First-principles data

optB86b-vdW on r2SCAN geometries run on VN in P-6m2, Ca migration by the vacancy mechanism, on V's site, paired with a vacancy of V (remark: not checked against measurements; a structure wasn't relaxed in its final electronic state) finished: Eb(solute–vacancy), with Eb > 0 for attraction = 0.84 eV
PBEsol on r2SCAN geometries run on Nb₂N in #162, Sc diffusion by exchange with a vacancy, replacing niobium, with a niobium-site vacancy as its partner (remark: not checked against measurements) finished: Eb(solute–vacancy), with Eb > 0 for attraction = -0.03 eV
optB86b-vdW on r2SCAN geometries run on TiB₂ in #191, Nb diffusion by exchange with a vacancy, replacing titanium, with a titanium-site vacancy as its partner (remark: not checked against measurements; may not be converged with the cell's size) finished: Eb(solute–vacancy), with Eb > 0 for attraction = 0.26 eV
RPBE on r2SCAN geometries run on V₂N in #162, Ca diffusion by exchange with a vacancy, occupying the V lattice site, associated with a missing V atom (remark: not checked against measurements) finished: Eb(solute–vacancy), with Eb > 0 for attraction = 1.21 eV
r2SCAN meta-GGA run on NbSi2 in P6222, Os migration by the vacancy mechanism, on Nb's site, paired with a vacancy of Nb (remark: not checked against measurements) finished: Eb(solute–vacancy), with Eb > 0 for attraction = 0.48 eV
optB86b-vdW on r2SCAN geometries run on MoSi₂ in #139, Os diffusion by exchange with a vacancy, replacing molybdenum, with a molybdenum-site vacancy as its partner (remark: not checked against measurements; may not be converged with the cell's size) finished: Eb(solute–vacancy), with Eb > 0 for attraction = 0.25 eV
optB86b-vdW on r2SCAN geometries run on IrAl in #221, Bi diffusion by exchange with a vacancy, replacing aluminum, with an aluminum-site vacancy as its partner (remark: not checked against measurements) finished: Eb(solute–vacancy), with Eb > 0 for attraction = 0.57 eV
r2SCAN meta-GGA run on Ta₂C in #164, Sc diffusion by exchange with a vacancy, replacing tantalum, with a tantalum-site vacancy as its partner (remark: not checked against measurements) finished: Eb(solute–vacancy), with Eb > 0 for attraction = 0.42 eV
r2SCAN meta-GGA run on HfC in #225, Pt diffusion by exchange with a vacancy, replacing hafnium, with a hafnium-site vacancy as its partner (remark: not checked against measurements) finished: Eb(solute–vacancy), with Eb > 0 for attraction = 1.92 eV
optB86b-vdW on r2SCAN geometries run on RuSi in Pm-3m, Os migration by the vacancy mechanism, starting from Os on Si's site and a vacancy of Si, whose lowest pair has Os moved to Ru's site (remark: not checked against measurements; may not be converged with the cell's size; the host rearranges differently round the pair and the lone vacancy) finished: Eb(solute–vacancy), with Eb > 0 for attraction = 0.66 eV
optB86b-vdW on r2SCAN geometries run on Ni₃Si in #221, Mn diffusion by exchange with a vacancy, replacing nickel, with a nickel-site vacancy as its partner (remark: not checked against measurements) finished: Eb(solute–vacancy), with Eb > 0 for attraction = 0.03 eV
optB86b-vdW on r2SCAN geometries run on Ti₃SiC₂ in #194, Zn diffusion by exchange with a vacancy, replacing silicon, with a silicon-site vacancy as its partner (remark: not checked against measurements) finished: Eb(solute–vacancy), with Eb > 0 for attraction = -0.03 eV
r2SCAN meta-GGA run on AuAl₂ in #225, Ag diffusion by exchange with a vacancy, replacing aluminum, with an aluminum-site vacancy as its partner (remark: not checked against measurements) finished: Eb(solute–vacancy), with Eb > 0 for attraction = 0.09 eV
optB86b-vdW on r2SCAN geometries run on RuTi in Pm-3m, Ga migration by the vacancy mechanism, on Ti's site, paired with a vacancy of Ti (remark: not checked against measurements) finished: Eb(solute–vacancy), with Eb > 0 for attraction = -0.20 eV
RPBE on r2SCAN geometries run on TiSi₂ in #63, Pt diffusion by exchange with a vacancy, on the Ti site, paired with a V_Ti, axes a < c < b (remark: not checked against measurements) finished: Eb(solute–vacancy), with Eb > 0 for attraction = 0.26 eV
RPBE on r2SCAN geometries run on OsAl in #221, Zr diffusion by exchange with a vacancy, starting from Zr_Os + V_Os, lowest-energy pair with Zr moved to the Al site (remark: not checked against measurements; the host rearranges differently round the pair and the lone vacancy) finished: Eb(solute–vacancy), with Eb > 0 for attraction = 0.45 eV
PBEsol on r2SCAN geometries run on V₂AlC in #194, Zr diffusion by exchange with a vacancy, replacing aluminum, with an aluminum-site vacancy as its partner (remark: not checked against measurements) finished: Eb(solute–vacancy), with Eb > 0 for attraction = 0.02 eV
RPBE on r2SCAN geometries run on Ti₂AlN in #194, Fe diffusion by exchange with a vacancy, replacing aluminum, with an aluminum-site vacancy as its partner (remark: not checked against measurements) finished: Eb(solute–vacancy), with Eb > 0 for attraction = -0.04 eV
r2SCAN meta-GGA run on NbAl₃ in #139, Be diffusion by exchange with a vacancy, replacing aluminum, with an aluminum-site vacancy as its partner (remark: not checked against measurements) finished: Eb(solute–vacancy), with Eb > 0 for attraction = -0.09 eV
optB86b-vdW on r2SCAN geometries run on RhAl in #221, Sb diffusion by exchange with a vacancy, replacing aluminum, with an aluminum-site vacancy as its partner (remark: not checked against measurements) finished: Eb(solute–vacancy), with Eb > 0 for attraction = 0.65 eV
r2SCAN meta-GGA run on IrSi in Pnma, Pt migration by the vacancy mechanism, on Si's site, paired with a vacancy of Si, axes b < a < c (remark: not checked against measurements) finished: Eb(solute–vacancy), with Eb > 0 for attraction = 0.52 eV
RPBE on r2SCAN geometries run on TaSi₂ in #180, Sb diffusion by exchange with a vacancy, replacing silicon, with a silicon-site vacancy as its partner (remark: not checked against measurements) finished: Eb(solute–vacancy), with Eb > 0 for attraction = 0.69 eV
RPBE on r2SCAN geometries run on NbN in #187, Sb diffusion by exchange with a vacancy, replacing niobium, with a niobium-site vacancy as its partner (remark: not checked against measurements) finished: Eb(solute–vacancy), with Eb > 0 for attraction = 0.28 eV
optB86b-vdW on r2SCAN geometries run on Ti₂AlC in #194, Ge diffusion by exchange with a vacancy, replacing aluminum, with an aluminum-site vacancy as its partner (remark: not checked against measurements) finished: Eb(solute–vacancy), with Eb > 0 for attraction = 0.13 eV
optB86b-vdW on r2SCAN geometries run on Ru₂Al₃ in #139, W diffusion by exchange with a vacancy, replacing aluminum, with an aluminum-site vacancy as its partner (remark: not checked against measurements) finished: Eb(solute–vacancy), with Eb > 0 for attraction = 0.23 eV
r2SCAN meta-GGA run on PtAl2 in Fm-3m, Co migration by the vacancy mechanism, on Al's site, paired with a vacancy of Al (remark: not checked against measurements) finished: Eb(solute–vacancy), with Eb > 0 for attraction = 0.13 eV
optB86b-vdW on r2SCAN geometries run on NiSi in Pnma, Be migration by the vacancy mechanism, on Si's site, paired with a vacancy of Si, axes b < a < c (remark: not checked against measurements) finished: Eb(solute–vacancy), with Eb > 0 for attraction = -0.15 eV
r2SCAN meta-GGA run on Mo₃Si in #223, vanadium diffusion by exchange with a vacancy, replacing molybdenum, with a molybdenum-site vacancy as its partner (remark: not checked against measurements) finished: Eb(solute–vacancy), with Eb > 0 for attraction = -0.04 eV
PBEsol on r2SCAN geometries run on TaC in #225, In diffusion by exchange with a vacancy, replacing carbon, with a carbon-site vacancy as its partner (remark: not checked against measurements) finished: Eb(solute–vacancy), with Eb > 0 for attraction = 0.15 eV
RPBE on r2SCAN geometries run on Ta2AlC in P63/mmc, Ag migration by the vacancy mechanism, on Al's site, paired with a vacancy of Al (remark: not checked against measurements) finished: Eb(solute–vacancy), with Eb > 0 for attraction = -0.10 eV
PBEsol on r2SCAN geometries run on WSi₂ in #139, Hf diffusion by exchange with a vacancy, replacing tungsten, with a tungsten-site vacancy as its partner (remark: not checked against measurements; may not be converged with the cell's size) finished: Eb(solute–vacancy), with Eb > 0 for attraction = 0.07 eV
r2SCAN meta-GGA run on ScAl in #221, Ta diffusion by exchange with a vacancy, replacing aluminum, with an aluminum-site vacancy as its partner (remark: not checked against measurements) finished: Eb(solute–vacancy), with Eb > 0 for attraction = -0.14 eV